Computed values

hexagonal Hf (0001)/orthorhombic InGaN2 (010) [wurtzite (10-10)] stack / r²SCAN+rVV10 with HSE06 band edges (remark: this method failed a lab check: a barrier's change between two metals on one substrate) / n-type SBH: 0.11 eV / p-type SBH: 1.49 eV
Pnma YScO3(001) on C2/m Gd3BiO3(100) / r²SCAN+rVV10 with HSE06 band edges (remark: 4f levels left out) / VBO (YScO3 relative to Gd3BiO3): -4.32 eV / CBO (YScO3 relative to Gd3BiO3): 1.36 eV